Relaxed structures from a DFT study of the Al vacancy at the perfect basal screw dislocation in AlN (P63mc)

They can include metastable forms and reference structures, such as a clean host or a free molecule. Learned potentials proposed many of the starting structures, and made any amorphous part.

The defect in the dipole's cell (Al287N288, charge -3), relaxed in r2SCAN:
575
Lattice="16.2484 -14.9327 1.5532 16.1962 14.9327 -1.5536 0 0 12.4276" pbc="T T T"
N 22.718 7.171 -0.653
Al 10.132 7.755 -0.601
Al 20.929 7.76 -0.478
N 20.928 9.659 -0.459
Al 11.938 10.233 -0.455
N 20.935 4.702 -0.37
Al 11.941 5.265 -0.383
N 11.93 7.164 -0.439
N 17.325 7.163 -0.367
Al 15.532 7.749 -0.361
N 15.534 9.644 -0.365
Al 17.326 10.242 -0.36
N 15.538 4.666 -0.278
Al 17.328 5.263 -0.289
N 17.322 12.135 -0.293
Al 15.531 12.733 -0.27
N 11.915 2.188 -0.156
Al 20.913 2.802 -0.22
N 17.318 2.171 -0.115
Al 15.528 2.753 -0.126
N 15.558 -0.371 0.119
Al 17.323 0.237 0.1
N 20.957 -0.298 0.186
Al 11.948 0.279 0.161
N 3.765 2.195 0.18
Al 29.072 2.808 0.177
N 17.443 -2.749 0.288
Al 15.559 -2.487 0.277
Al 22.715 0.326 0.255
N 25.409 2.186 0.323
N 11.945 -2.785 0.359
Al 20.963 -2.202 0.383
N 10.181 -0.304 0.352
Al 10.169 -2.195 0.503
Al 7.428 2.794 0.516
N 10.145 -5.258 0.626
Al 22.76 -4.673 0.623
N 22.764 -2.77 0.594
N 7.434 4.688 0.58
Al 25.459 5.284 0.607
N 26.392 -5.279 0.928
Al 6.527 -4.673 0.93
N 9.218 7.17 0.937
Al 23.64 7.766 0.874
N 6.509 -2.774 0.959
Al 26.409 -2.195 1.046
Al 23.678 2.793 1.036
N 23.665 4.688 0.976
Al 9.217 5.27 0.953
N 20.019 7.176 1.093
Al 12.838 7.75 1.12
N 12.843 9.643 1.105
Al 20.021 10.246 1.111
N 28.193 -2.81 1.192
Al 4.721 -2.2 1.169
N 26.433 -0.312 1.196
N 9.165 2.19 1.241
N 12.847 4.671 1.198
Al 20.023 5.28 1.183
N 14.632 7.158 1.193
Al 18.225 7.755 1.177
N 18.226 9.651 1.185
Al 14.634 10.238 1.188
Al 6.466 0.329 1.302
N 18.233 4.68 1.27
Al 14.639 5.257 1.258
N 14.635 12.13 1.267
Al 18.221 12.735 1.268
N 4.708 -0.306 1.37
N 31.778 -0.311 1.429
Al 28.191 0.295 1.389
N 14.624 2.165 1.441
N 20.008 2.202 1.375
Al 12.841 2.767 1.382
Al 18.216 2.77 1.41
Al 1.114 0.302 1.456
Al 14.661 0.224 1.637
N 14.654 -12.751 1.666
Al 18.226 -12.12 1.696
N 12.851 -0.293 1.732
N 18.265 -0.283 1.69
Al 20.038 0.306 1.691
N 28.155 2.184 1.721
Al 14.676 -9.555 1.84
Al 18.27 -2.191 1.837
Al 4.665 2.819 1.773
N 12.867 -10.258 1.914
N 18.255 -10.254 1.858
Al 20.02 -9.612 1.927
Al 18.239 -7.155 1.911
N 18.278 -5.246 1.936
Al 14.657 -4.694 1.913
N 20.073 -2.773 1.945
N 14.608 -2.747 1.913
Al 12.849 -2.197 1.896
Al 9.211 0.272 1.899
N 6.423 2.179 1.934
Al 26.391 2.811 1.886
N 20.087 -7.729 2.046
Al 12.882 -7.159 1.993
N 12.839 -5.253 2.006
Al 20.055 -4.678 1.998
N 23.738 -0.291 1.956
N 14.546 -7.784 2.096
N 9.219 -2.77 2.104
N 26.383 4.689 2.113
Al 6.494 5.278 2.123
N 9.225 -7.751 2.174
Al 23.666 -7.167 2.232
N 23.687 -5.263 2.202
Al 9.242 -4.674 2.194
Al 23.689 -2.187 2.16
N 7.44 -5.262 2.46
Al 25.476 -4.682 2.465
Al 7.443 -2.187 2.501
Al 22.734 5.272 2.54
N 22.721 7.172 2.455
Al 10.134 7.756 2.505
N 25.474 -2.782 2.555
N 10.152 4.681 2.554
Al 20.93 7.761 2.628
N 20.929 9.66 2.648
N 3.814 -2.792 2.722
N 7.485 -0.292 2.71
N 22.669 2.18 2.727
N 20.935 4.703 2.738
Al 11.941 5.268 2.721
N 11.931 7.167 2.667
N 17.325 7.163 2.739
Al 15.532 7.75 2.744
N 15.534 9.645 2.741
Al 11.939 10.235 2.651
Al 17.325 10.244 2.746
Al 29.095 -2.201 2.772
Al 25.46 0.283 2.756
Al 10.144 2.794 2.781
N 15.537 4.67 2.828
Al 17.329 5.263 2.815
N 17.321 12.137 2.813
Al 15.531 12.736 2.836
N 29.101 -0.311 2.927
Al 20.913 2.804 2.886
N 2.02 -0.306 2.984
Al 3.796 0.316 2.972
Al 30.877 0.303 2.999
N 11.917 2.192 2.953
N 17.321 2.197 2.996
Al 15.524 2.76 2.974
N 17.338 -12.75 3.227
Al 15.553 -12.12 3.231
N 15.565 -0.283 3.242
Al 17.347 0.293 3.208
N 20.96 -0.295 3.296
Al 11.951 0.284 3.269
N 3.765 2.2 3.287
Al 29.071 2.815 3.282
N 15.573 -10.253 3.393
Al 17.347 -9.624 3.395
Al 15.543 -7.155 3.439
N 17.357 -2.765 3.4
Al 15.552 -2.191 3.386
Al 22.717 0.328 3.363
N 25.41 2.19 3.429
N 20.954 -10.223 3.483
Al 11.99 -9.616 3.486
N 17.364 -7.738 3.491
N 15.567 -5.247 3.484
Al 17.351 -4.674 3.456
N 11.934 -2.788 3.48
Al 20.968 -2.197 3.493
N 10.184 -0.303 3.462
N 11.908 -7.733 3.573
Al 20.967 -7.153 3.593
N 20.984 -5.252 3.574
Al 11.955 -4.688 3.56
Al 10.162 -2.193 3.615
Al 7.43 2.793 3.622
Al 10.147 -7.157 3.717
N 10.141 -5.256 3.737
Al 22.766 -4.668 3.732
N 22.765 -2.767 3.705
N 7.437 4.687 3.688
Al 25.46 5.285 3.712
N 22.768 -7.756 3.769
N 26.393 -5.277 4.034
Al 6.528 -4.673 4.038
N 9.222 7.17 4.045
Al 23.64 7.766 3.985
N 6.51 -2.773 4.067
Al 23.678 2.795 4.144
N 23.667 4.689 4.083
Al 9.22 5.27 4.06
Al 26.409 -2.192 4.153
N 20.018 7.179 4.199
Al 12.839 7.752 4.226
N 12.844 9.644 4.211
Al 20.02 10.247 4.217
N 28.193 -2.807 4.298
Al 4.722 -2.199 4.275
N 26.433 -0.308 4.303
N 9.167 2.19 4.347
N 12.845 4.681 4.305
Al 20.025 5.285 4.29
N 14.633 7.161 4.299
Al 18.224 7.757 4.283
N 18.225 9.653 4.291
Al 14.635 10.239 4.294
Al 6.468 0.328 4.409
N 18.233 4.69 4.379
Al 14.639 5.261 4.365
N 14.636 12.132 4.373
Al 18.22 12.737 4.374
N 4.709 -0.304 4.476
N 31.779 -0.305 4.535
Al 28.192 0.3 4.495
N 20.004 2.202 4.483
Al 12.834 2.783 4.489
Al 18.219 2.788 4.522
Al 1.115 0.308 4.561
N 14.621 2.195 4.554
N 14.653 -12.742 4.774
Al 18.229 -12.119 4.798
N 12.866 -0.298 4.839
N 18.26 -0.288 4.789
Al 14.649 0.288 4.765
Al 20.039 0.308 4.798
N 28.158 2.196 4.825
Al 14.678 -9.613 4.943
Al 18.258 -2.194 4.941
Al 4.669 2.816 4.883
N 12.879 -10.231 5.022
N 18.258 -10.23 4.952
Al 20.04 -9.626 5.033
Al 18.253 -7.148 5.032
N 18.269 -5.248 5.03
Al 14.664 -4.68 5.021
N 14.653 -2.775 4.959
N 20.058 -2.772 5.046
Al 12.862 -2.204 4.993
Al 9.212 0.273 5.007
N 6.425 2.179 5.04
Al 26.389 2.811 4.994
N 14.669 -7.73 5.056
N 20.061 -7.735 5.129
Al 12.875 -7.161 5.09
N 12.86 -5.259 5.11
Al 20.057 -4.672 5.101
N 23.739 -0.289 5.064
N 9.218 -2.771 5.214
N 26.385 4.693 5.22
Al 6.498 5.277 5.23
N 9.226 -7.751 5.288
Al 23.674 -7.166 5.341
N 23.69 -5.262 5.31
Al 9.241 -4.674 5.304
Al 23.691 -2.184 5.268
N 7.44 -5.262 5.569
Al 25.479 -4.68 5.572
Al 7.443 -2.187 5.61
Al 22.733 5.272 5.647
N 22.715 7.172 5.56
Al 10.138 7.758 5.612
N 25.475 -2.78 5.662
N 10.153 4.681 5.661
Al 20.927 7.763 5.735
N 3.813 -2.791 5.828
N 7.487 -0.291 5.817
N 22.669 2.18 5.834
N 20.934 4.703 5.844
Al 11.941 5.273 5.83
N 11.933 7.169 5.774
N 17.325 7.169 5.847
N 15.533 9.647 5.848
N 20.926 9.661 5.754
Al 11.941 10.236 5.758
Al 29.095 -2.199 5.878
Al 25.459 0.283 5.865
Al 10.144 2.793 5.888
N 15.539 4.681 5.937
Al 17.33 5.272 5.925
Al 15.531 7.752 5.852
Al 17.325 10.244 5.853
N 17.322 12.137 5.92
Al 15.531 12.734 5.944
N 29.1 -0.308 6.032
Al 20.913 2.804 5.994
N 2.019 -0.303 6.088
Al 3.796 0.316 6.079
Al 30.877 0.302 6.108
N 11.918 2.189 6.057
N 17.319 2.198 6.1
Al 15.528 2.779 6.088
N 17.34 -12.736 6.331
Al 15.552 -12.12 6.343
N 15.559 -0.289 6.337
Al 17.345 0.293 6.313
N 20.958 -0.295 6.4
Al 11.952 0.281 6.376
N 3.767 2.2 6.394
Al 29.072 2.813 6.397
N 15.564 -10.236 6.494
Al 17.351 -9.628 6.51
N 17.359 -2.768 6.505
Al 15.558 -2.197 6.484
Al 22.717 0.328 6.47
N 25.41 2.19 6.534
N 20.956 -10.223 6.589
Al 11.986 -9.627 6.607
N 17.37 -7.736 6.585
Al 15.568 -7.145 6.579
N 15.57 -5.246 6.578
Al 17.359 -4.671 6.573
N 11.949 -2.792 6.576
Al 20.964 -2.196 6.598
N 10.187 -0.306 6.567
N 11.953 -7.737 6.664
Al 20.961 -7.155 6.693
N 20.979 -5.255 6.672
Al 11.963 -4.691 6.671
Al 10.169 -2.195 6.72
Al 7.43 2.792 6.73
Al 10.164 -7.162 6.822
N 10.152 -5.261 6.841
Al 22.766 -4.668 6.837
N 22.761 -2.767 6.808
N 7.437 4.687 6.794
Al 25.458 5.286 6.822
N 22.763 -7.756 6.868
N 26.396 -5.276 7.14
Al 6.525 -4.672 7.144
N 9.225 7.17 7.148
Al 23.636 7.766 7.087
N 6.507 -2.773 7.173
N 23.664 4.689 7.188
Al 9.22 5.27 7.167
Al 26.411 -2.193 7.259
Al 23.678 2.795 7.251
N 20.018 7.179 7.306
Al 12.838 7.752 7.336
N 12.843 9.644 7.319
Al 20.02 10.247 7.325
N 28.195 -2.807 7.404
Al 4.72 -2.199 7.382
N 26.433 -0.31 7.409
N 12.845 4.68 7.411
Al 20.025 5.284 7.397
N 14.632 7.163 7.408
Al 18.224 7.758 7.392
N 18.225 9.653 7.399
Al 14.635 10.238 7.402
Al 6.466 0.329 7.517
N 9.167 2.188 7.453
N 18.233 4.689 7.486
Al 14.638 5.264 7.476
N 14.636 12.129 7.48
Al 18.22 12.734 7.483
N 4.707 -0.305 7.583
N 31.778 -0.308 7.642
Al 28.191 0.296 7.604
N 20.004 2.201 7.589
Al 12.834 2.781 7.596
Al 18.219 2.787 7.63
Al 1.115 0.303 7.67
N 14.622 2.193 7.658
N 14.655 -12.742 7.879
Al 18.231 -12.122 7.912
N 12.865 -0.301 7.944
N 18.259 -0.289 7.89
Al 14.65 0.285 7.874
Al 20.038 0.306 7.905
N 28.156 2.186 7.931
N 14.655 -2.777 8.04
Al 4.667 2.818 7.994
N 12.878 -10.233 8.136
N 18.258 -10.232 8.053
Al 14.679 -9.62 8.08
Al 20.04 -9.627 8.145
N 14.673 -7.736 8.1
N 18.271 -5.25 8.132
Al 14.666 -4.683 8.135
N 20.059 -2.772 8.148
Al 12.864 -2.206 8.101
Al 18.258 -2.195 8.053
Al 9.21 0.271 8.112
N 6.425 2.179 8.148
Al 26.39 2.81 8.102
N 20.063 -7.736 8.224
Al 12.881 -7.166 8.226
Al 18.255 -7.15 8.154
N 12.863 -5.263 8.217
Al 20.058 -4.673 8.209
N 23.739 -0.29 8.169
N 9.216 -2.772 8.314
N 26.379 4.689 8.326
Al 6.494 5.279 8.337
N 9.221 -7.751 8.382
Al 23.678 -7.166 8.443
N 23.693 -5.262 8.412
Al 9.239 -4.674 8.408
Al 23.693 -2.185 8.372
N 7.438 -5.263 8.672
Al 25.48 -4.68 8.678
Al 7.441 -2.187 8.715
N 22.718 7.172 8.667
Al 10.133 7.757 8.721
N 25.477 -2.781 8.767
N 10.151 4.68 8.769
Al 22.733 5.272 8.754
Al 20.929 7.761 8.843
N 3.813 -2.792 8.936
N 7.485 -0.292 8.924
N 22.669 2.18 8.939
Al 11.94 5.269 8.939
N 11.931 7.167 8.882
N 20.927 9.66 8.861
Al 11.939 10.234 8.866
Al 29.095 -2.202 8.987
Al 25.46 0.281 8.972
Al 10.143 2.792 8.996
N 15.538 4.674 9.045
N 20.934 4.702 8.95
Al 17.329 5.266 9.033
N 17.325 7.165 8.954
Al 15.531 7.751 8.961
N 15.533 9.645 8.956
Al 17.325 10.242 8.961
N 17.322 12.134 9.028
N 29.1 -0.313 9.14
Al 20.913 2.803 9.101
Al 15.531 12.731 9.051
N 2.018 -0.308 9.197
Al 3.794 0.314 9.188
Al 30.877 0.299 9.217
N 11.917 2.188 9.162
N 17.321 2.195 9.205
Al 15.526 2.767 9.2
N 17.343 -12.747 9.437
N 15.562 -0.29 9.433
Al 17.346 0.289 9.42
Al 15.556 -12.127 9.457
N 20.959 -0.296 9.504
Al 11.95 0.28 9.483
N 3.767 2.195 9.502
Al 29.071 2.805 9.506
N 15.574 -10.258 9.599
Al 17.348 -9.629 9.628
N 17.36 -2.77 9.608
Al 15.555 -2.198 9.583
Al 22.717 0.327 9.576
N 25.409 2.186 9.642
N 20.954 -10.224 9.697
Al 11.987 -9.62 9.73
N 17.37 -7.743 9.681
Al 15.55 -7.165 9.718
N 15.572 -5.256 9.668
Al 17.354 -4.679 9.688
N 11.935 -2.791 9.671
Al 20.971 -2.198 9.702
N 10.182 -0.305 9.671
N 11.906 -7.736 9.755
Al 20.973 -7.152 9.791
N 20.987 -5.252 9.769
Al 11.956 -4.692 9.78
Al 10.163 -2.195 9.822
Al 7.428 2.794 9.839
Al 10.148 -7.158 9.924
N 10.14 -5.257 9.944
Al 22.768 -4.668 9.941
N 22.769 -2.767 9.911
N 7.433 4.688 9.903
Al 25.458 5.284 9.928
N 22.775 -7.756 9.966
N 26.393 -5.278 10.248
Al 23.64 7.766 10.196
Al 6.527 -4.673 10.251
N 6.508 -2.774 10.28
N 23.663 4.688 10.295
Al 9.216 5.27 10.275
N 9.218 7.17 10.258
Al 26.409 -2.196 10.367
Al 23.678 2.794 10.357
N 20.018 7.176 10.413
Al 12.837 7.75 10.443
N 12.843 9.642 10.427
Al 20.02 10.245 10.432
N 28.193 -2.809 10.512
Al 4.721 -2.2 10.49
N 26.431 -0.314 10.516
N 12.846 4.672 10.518
Al 20.023 5.281 10.505
N 14.632 7.159 10.515
Al 18.225 7.756 10.499
N 18.225 9.651 10.506
Al 14.634 10.236 10.51
Al 6.465 0.33 10.624
N 9.165 2.189 10.561
N 18.233 4.682 10.594
Al 14.638 5.258 10.583
N 14.636 12.127 10.588
Al 18.22 12.734 10.589
N 4.708 -0.307 10.691
N 31.778 -0.314 10.75
Al 28.19 0.29 10.712
N 20.006 2.2 10.696
Al 12.839 2.768 10.705
Al 18.217 2.774 10.741
Al 1.113 0.304 10.778
N 14.623 2.171 10.766
N 14.655 -12.751 10.989
Al 18.229 -12.12 11.021
N 12.852 -0.295 11.049
N 18.265 -0.29 10.989
Al 14.659 0.237 10.998
Al 20.037 0.304 11.011
N 28.152 2.175 11.042
N 14.55 -7.791 11.058
N 14.616 -2.764 11.088
Al 4.663 2.822 11.099
N 12.862 -10.262 11.248
N 18.255 -10.248 11.157
Al 14.671 -9.576 11.188
N 18.282 -5.25 11.226
Al 14.657 -4.707 11.233
N 20.077 -2.776 11.248
Al 12.858 -2.201 11.196
Al 18.273 -2.196 11.154
Al 9.209 0.271 11.219
Al 26.39 2.808 11.209
Al 20.023 -9.61 11.253
N 20.097 -7.728 11.307
Al 12.898 -7.166 11.318
Al 18.243 -7.158 11.28
N 12.841 -5.261 11.319
Al 20.057 -4.68 11.31
N 23.738 -0.291 11.276
N 6.421 2.18 11.256
N 9.218 -2.771 11.423
N 26.375 4.686 11.434
Al 6.488 5.282 11.445
N 9.224 -7.752 11.495
N 23.687 -5.263 11.521
Al 9.242 -4.674 11.516
Al 23.689 -2.187 11.481
Al 23.666 -7.167 11.553
N 7.439 -5.263 11.78
Al 25.476 -4.682 11.786
Al 7.443 -2.187 11.822
N 25.474 -2.783 11.876
N 10.151 4.68 11.875
Al 22.734 5.271 11.861
N 3.813 -2.793 12.043
N 7.484 -0.292 12.03
N 22.669 2.179 12.046
Al 29.095 -2.204 12.094
Al 25.459 0.28 12.079
Al 10.143 2.792 12.103
N 29.101 -0.316 12.248
N 2.019 -0.308 12.304
Al 3.795 0.314 12.293
Al 30.878 0.3 12.32
N 17.338 -12.748 12.546
Al 15.554 -12.106 12.561
N 15.564 -10.242 12.713
Al 17.338 -9.561 12.732
N 20.947 -10.219 12.805
Al 11.986 -9.632 12.823
N 17.573 -7.784 12.807
N 15.564 -4.787 12.784
Al 17.362 -4.694 12.784
N 11.93 -7.745 12.875
Al 20.941 -7.162 12.907
N 20.977 -5.256 12.887
Al 11.964 -4.688 12.882
Al 10.163 -7.16 13.031
N 22.76 -7.754 13.081
